DFT results

## MnNa2S4Sn (C2)
r2SCAN+rVV10 shifted to the HSE06 gap results
refractive index at long wavelengths: 2.21
electronic permittivity: 4.90
refractive index at 589 nm: 2.35
birefringence at long wavelengths: 0.154
birefringence at 589 nm: 0.153
onset of direct absorption at 1 per μm: 2.55 eV

## CrPd9Sn2 (P4/mmm)
r2SCAN results
energy of formation: -0.37 eV per atom

## C36H16F10O2 (P-1)
r2SCAN+SOC results
valence spin splitting: 0.00 meV
valence spin splitting coefficient α: 0.00 eV Å
conduction spin splitting: 0.00 meV
conduction spin splitting coefficient α: 0.00 eV Å

## Na2O4S-II
r2SCAN results
mean Bader basin volume (Na): 8.5 Å³
mean Bader basin volume (S): 3.4 Å³
mean Bader basin volume (O): 16.5 Å³

## Cl3KNi (P63cm)
r2SCAN+U results
distance to the next valence band of its spin: 0.00 eV

## B2 CaHg
r2SCAN results
volume: 26.5 Å³ per atom

## Ba2NpO6Ru (Fm-3m)
r2SCAN+U results
states at the Fermi level: 0.21 per eV per atom

## F6PuRbTl2 (P21/c)
r2SCAN results
electron density of states mass: 0.66 m_e
effective density of conduction states at 300 K: 1.3e+19 per cm³
distance to the next conduction band of its spin: 0.08 eV
distance to the conduction bottom of the other spin: 0.08 eV
hole density of states mass: 21 m_e
effective density of valence states at 300 K: 2.3e+21 per cm³

## LiRhH3 (Pm-3m)
r2SCAN results
states at the Fermi level per eV per atom of its element (Rh 4d): 0.39
states at the Fermi level per eV per atom of its element (H 1s): 0.050

## As2MgNi7 (I4/mmm)
r2SCAN results
bulk modulus: 161 GPa

## CsK3Cd2Sn2 (Pm)
r2SCAN results
volume: 40.3 Å³ per atom

## Cs2Pu3Se6 (C2/m)
r2SCAN+rVV10 results
electrons per atom (filled shells, Cs 5p): 6.0
band centre from the Fermi level (filled shells, Cs 5p): -8.94 eV
electrons per atom (filled shells, Pu 6d): 2.1
electrons per atom (filled shells, Pu 5f): 5.2
band centre from the Fermi level (filled shells, Pu 5f): -1.24 eV
electrons per atom (filled shells, Se 4p): 4.6

## AlCrF6In (C2)
r2SCAN+U results
elastic constant (C46): -3.1 GPa

## H6O12P3Sc (R3c)
r2SCAN results
volume: 11.8 Å³ per atom

## C3Nb4V2Zn3 (C2/c)
r2SCAN results
plasma frequency: 2.04 eV
rms Fermi velocity: 2.43 ×10⁵ m/s
resistivity times mean free path: 30.4 ×10⁻¹⁶ Ω m²
lowest plasma frequency: 1.86 eV
highest plasma frequency: 2.30 eV
resistivity times mean free path along best axis: 26.4 ×10⁻¹⁶ Ω m²

## B6Ba7InO18 (R-3)
r2SCAN results
mean Bader basin volume (Ba): 24.1 Å³
mean Bader basin volume (In): 11.7 Å³
mean Bader basin volume (B): 1.7 Å³
mean Bader basin volume (O): 16.2 Å³